DFT results

Pt9Cu3B5 (P-62m) | r2SCAN | unit-cell parameter a 9.022 Å | c 2.967 Å